Computed values

| Crystal | Symmetry | System | Method | Remark | Result |
|---|---|---|---|---|---|
| Al5As2Sb3 | I-4m2 | (100) surface, 4.2 Å film | hybrid DFT (HSE06) | - | calculated band gap 1.98 eV |
| MgZn₄S₅ | I4̄ | (100) facet, 4.3-Å-thick slab | r2SCAN+rVV10 | doubtful: it includes the strain energy of another functional's geometry | surface energy 0.95 J/m² |